| crystal | space group | case | functional | remark | result |
|---|---|---|---|---|---|
| zirconium carbide | #225 | magnesium impurity atoms dissolved, rich limits set by the pure elements or spontaneous vacancies, ignoring other compounds | r2SCAN | this method missed its lab check; this route is in doubt | equilibrium activation energy for diffusion by the Zr vacancy mechanism, relative to its most stable site (Zr-rich limit) 10.89 eV; C-rich equilibrium activation enthalpy of diffusion via V_Zr, with its most stable site as the zero of energy 9.75 eV |
| zirconium nitride | #225 | lanthanum impurity atoms dissolved, rich limits set by the pure elements or spontaneous vacancies, ignoring other compounds | optB86b-vdW on r2SCAN geometries | the same calculation in r2SCAN missed its lab check | equilibrium activation energy for diffusion by the Zr vacancy mechanism, relative to its most stable site (Zr-rich limit) 7.02 eV; N-rich equilibrium activation enthalpy of diffusion via V_Zr, with its most stable site as the zero of energy 4.20 eV |
| zirconium diboride | #191 | indium impurity atoms dissolved, rich limits set by the pure elements or spontaneous vacancies, ignoring other compounds | r2SCAN | this method missed its lab check; may not be converged with the cell's size; this route is in doubt | equilibrium activation energy for diffusion by the Zr vacancy mechanism, relative to its most stable site (Zr-rich limit) 10.94 eV; B-rich equilibrium activation enthalpy of diffusion via V_Zr, with its most stable site as the zero of energy 7.08 eV |